Calculated properties

r2SCAN+rVV10 gives C₂₂H₄₂Cl₄N₄Pd in C2/m a mean Bader charge (N) of -1.31 e, a mean Bader charge (H) of 0.05 e, a mean Bader charge (Pd) of 0.64 e, a mean Bader charge (C) of 0.22 e and a mean Bader charge (Cl) of -0.58 e.

r2SCAN predicts that Fe₃Pt₄Rh in Pmma has a mean Bader charge (Fe) of 0.82 e, a mean Bader charge (Rh) of -0.01 e and a mean Bader charge (Pt) of -0.61 e.

r2SCAN gives GaNb₆Sn in Amm2 a mean Bader charge (Nb) of 0.30 e, a mean Bader charge (Ga) of -0.83 e and a mean Bader charge (Sn) of -0.99 e.

r2SCAN predicts that GeIr₂Ni₈ in C2/m has a mean Bader charge (Ni) of 0.08 e, a mean Bader charge (Ir) of -0.39 e and a mean Bader charge (Ge) of 0.17 e.

r2SCAN+U+rVV10 gives Fe₂(C₂O₄)(HPO₄)₂·2H₂O in P1̄ a mean Bader charge (Fe) of 2.04 e, a mean Bader charge (H) of 0.65 e, a mean Bader charge (C) of 1.76 e, a mean Bader charge (P) of 3.90 e and a mean Bader charge (O) of -1.38 e.

r2SCAN+rVV10 predicts that BaBr₈In₆ in P3̄ has a mean Bader charge (Ba) of 1.56 e, a mean Bader charge (In) of 0.69 e and a mean Bader charge (Br) of -0.71 e.

r2SCAN predicts that AuCu₂Ge in Pnma has a mean Bader charge (Cu) of 0.15 e, a mean Bader charge (Au) of -0.52 e and a mean Bader charge (Ge) of 0.21 e.

r2SCAN predicts that AlIr₂Mg₂ in Immm has a mean Bader charge (Mg) of 1.61 e, a mean Bader charge (Ir) of -2.58 e and a mean Bader charge (Al) of 1.95 e.

r2SCAN+rVV10 gives ordered Cs₀.₅Rb₁.₅KBi in P3m1 a mean Bader charge (Cs) of 0.60 e, a mean Bader charge (Rb) of 0.67 e, a mean Bader charge (K) of 0.69 e and a mean Bader charge (Bi) of -1.99 e.

r2SCAN gives Si (silicon) in P2₁/m a mean Bader charge (Si) of 0.00 e.

r2SCAN predicts that Cu₂HfSi in Cmcm has a mean Bader charge (Cu) of -0.51 e, a mean Bader charge (Hf) of 1.65 e and a mean Bader charge (Si) of -0.64 e.

r2SCAN+rVV10 gives Bi₄In₄Sr₃ in Immm a mean Bader charge (Sr) of 1.40 e, a mean Bader charge (In) of -0.01 e and a mean Bader charge (Bi) of -1.04 e.

r2SCAN gives LiSr3AuO6 in R-3c a mean Bader charge (Li) of 0.91 e, a mean Bader charge (Sr) of 1.60 e, a mean Bader charge (Au) of 1.59 e and a mean Bader charge (O) of -1.22 e.

r2SCAN+rVV10 gives Cr2S2BrCl in Pmm2 a mean Bader charge (Cr) of 1.46 e, a mean Bader charge (S) of -0.90 e, a mean Bader charge (Br) of -0.51 e and a mean Bader charge (Cl) of -0.60 e.

r2SCAN gives FeS₂Sc₆ in P6̄2m a mean Bader charge (Sc) of 1.16 e, a mean Bader charge (Fe) of -3.39 e and a mean Bader charge (S) of -1.78 e.

r2SCAN+rVV10 predicts that Br₃RbTl₂ in Immm has a mean Bader charge (Rb) of 0.83 e, a mean Bader charge (Tl) of 0.67 e and a mean Bader charge (Br) of -0.72 e.

r2SCAN gives La2In in P-6m2 a mean Bader charge (La) of 0.89 e and a mean Bader charge (In) of -1.79 e.

r2SCAN predicts that VSn2 in P6222 has a mean Bader charge (V) of 0.77 e and a mean Bader charge (Sn) of -0.39 e.

r2SCAN+rVV10 predicts that HoLiSe₃Sr in C2/m has a mean Bader charge (Li) of 0.89 e, a mean Bader charge (Sr) of 1.52 e, a mean Bader charge (Ho) of 1.89 e and a mean Bader charge (Se) of -1.43 e.

r2SCAN gives LiCu3Br4 in I-42m a mean Bader charge (Li) of 0.90 e, a mean Bader charge (Cu) of 0.53 e and a mean Bader charge (Br) of -0.62 e.

r2SCAN+rVV10 gives SbCl₃F₂ (antimony trichloride difluoride) in I4 a mean Bader charge (Sb) of 2.79 e, a mean Bader charge (Cl) of -0.45 e and a mean Bader charge (F) of -0.71 e.

r2SCAN+U gives Cr₂MnO₈Sr in P3̄m1 a mean Bader charge (Sr) of 1.71 e, a mean Bader charge (Mn) of 1.71 e, a mean Bader charge (Cr) of 2.20 e and a mean Bader charge (O) of -0.98 e.

r2SCAN+rVV10 gives C₆H₄KN₃O₃S in P2₁2₁2₁ a mean Bader charge (K) of 0.90 e, a mean Bader charge (C) of 0.01 e, a mean Bader charge (O) of -1.42 e, a mean Bader charge (N) of -0.16 e, a mean Bader charge (H) of 0.09 e and a mean Bader charge (S) of 3.42 e.

r2SCAN+rVV10 gives Cs₃S₄V in Pnma a mean Bader charge (Cs) of 0.81 e, a mean Bader charge (V) of 1.62 e and a mean Bader charge (S) of -1.01 e.